DFT results

* monoclinic CdBiP (C2, #5), in the CdSbP lattice: PBEsol calculated band-gap energy 0.0 eV